## Mn<sub>6</sub>RhAl (Amm2)
r²SCAN results
volume per atom: 14.3 Å³ per atom